Simulation summary

[DFT-PBE] Mo6IrCu (P4/mmm), neutral Ir-on-Mo antisite (next to 4 Cu and 8 Mo), 32-atom cell: DOS near E_F (about ±0.4 eV) = 0.848 states/eV per atom
[DFT-r2SCAN] alpha-titanium (P6_3/mmc), point defect Hf_{Ti}, x_Hf = 6.25%: DOS near E_F (about ±0.4 eV) = 0.990 states/eV per atom
[DFT-PBE] beta-MoB2 (R-3m): DOS near E_F (about ±0.4 eV) = 0.288 states/eV per atom
[PBE+D3(BJ)] hexagonal In7Bi (P-6m2): DOS near E_F (about ±0.4 eV) = 0.518 states/eV per atom
[DFT-r2SCAN] B27 titanium monosilicide: DOS near E_F (about ±0.4 eV) = 0.371 states/eV per atom
[DFT-PBEsol] L12 Fe3Ga (Pm-3m), point defect Zn_{Ga}, x_Zn = 12.5%: DOS near E_F (about ±0.4 eV) = 0.673 states/eV per atom, spin polarisation near the Fermi level = -20.78 %, total spin moment m_s of the cell = 55.01 μ_B, highest spin moment of any atom = 2.323 μ_B
[DFT-PBE] SnSiGe2 (Pm), Al substituting for Si (site 1 of 3), 1 in 6: DOS near E_F (about ±0.4 eV) = 0.141 states/eV per atom
[DFT-r2SCAN] orthorhombic Ti2WMoSi4 (Pmm2), substitutional vanadium impurity at the Ti site (next to 4 Mo, 6 Si and 2 Ti), 1 out of 8: DOS near E_F (about ±0.4 eV) = 0.417 states/eV per atom